Simulation summary

We ran PET-OMat-S (machine-learned potential) on monoclinic SnSi3 (space group Cm, monoclinic) and found that its bulk modulus is 57 GPa. When Va_{Zr}[0] (site 2 of 2) in monoclinic Zr3V2C5 (space group C2/m, monoclinic) (30-atom cell) is calculated with HSE06 hybrid DFT, the density of states within about 0.4 eV of the Fermi level is 0.187 states/eV per atom. When H_{i}[0] in monoclinic I (space group P2/c, monoclinic) (32-atom cell) is calculated with DFT-LDA, the net spin moment of the cell is 0.940 μB and the largest spin moment on one atom is 0.135 μB. When trigonal CaScCu2Ga2 (space group P-3m1, trigonal) is calculated with PET-OMAD-S (machine-learned potential), the bulk modulus is 68 GPa. We ran HSE06 hybrid DFT on the (0001) surface of TaW2Mo2 (space group R-3m) (13.7 Å film) and found that its density of states within about 0.2 eV of the Fermi level is 0.555 states/eV per atom. We ran HSE06 hybrid DFT on Tl_{S}[0] in chalcopyrite CuTlS2 (space group I-42d, tetragonal) (32-atom cell, from the pure elements) (remark: doubtful: it includes the strain energy of another functional's geometry) and found that its defect formation energy is 1.25 eV. We ran r2SCAN meta-GGA on rhombohedral Nb3W3Ga2 (space group R32, rhombohedral) and found that its volume is 16.2 Å³ per atom. We ran GGA-PBEsol on the (100) surface of CoPS (space group P21/c) (10.7 Å film) and found that its surface energy is 0.87 J/m².